Simulation summary

LuCuO3 (space group No. 2) by r²SCAN+U+rVV10 with independent particles and r²SCAN+U+rVV10's gap => spread in the absorption edge across light polarizations 0.14 eV, high-frequency dielectric constant ε_∞ in the independent-particle approximation 10.38
WSe2 (space group No. 187) by r²SCAN with independent particles and HSE06's gap => spread in the absorption edge across light polarizations 0.48 eV, high-frequency dielectric constant ε_∞ in the independent-particle approximation 11.01, maximum theoretical power conversion efficiency (PCE) of a solar absorber layer 500 nm thick 12.6 %, linear absorption coefficient at a wavelength of 589 nm 0.00 per μm
Ca2CuTaO6 (space group P21/c) by r²SCAN+U with independent particles and r²SCAN+U's gap => spread in the absorption edge across light polarizations 0.04 eV, high-frequency dielectric constant ε_∞ in the independent-particle approximation 7.95, linear absorption coefficient at a wavelength of 589 nm 37.98 per μm
Ge7Se8 (space group No. 38) by r²SCAN with independent particles and HSE06's gap => spread in the absorption edge across light polarizations 0.66 eV, high-frequency dielectric constant ε_∞ in the independent-particle approximation 8.96, maximum theoretical power conversion efficiency (PCE) of a solar absorber layer 500 nm thick 20.4 %, linear absorption coefficient at a wavelength of 589 nm 7.92 per μm